DFT results

When a W atom (bonded to 1 H at 1.76 Å and 10 W at 2.62 to 3.21 Å; bonded to the added H; in the electrode's outer plane) at H on O's site (1.5 Å into the amorphous Al2O3 from the electrode's outer plane) in a stack of amorphous Al2O3 film with W(110) top and bottom electrodes and 6.2 × 10¹⁴ cm⁻² of extra oxygen is calculated with r²SCAN ΔSCF (remark: atoms' shifts narrowly missed their lab check; one small model of the interface; the stack has a lower, rebuilt form; includes a wider rearrangement of the stack; atoms move off their sites), the core-level W 4f binding-energy shift (relative to the same atom without the defect) is -0.51 eV.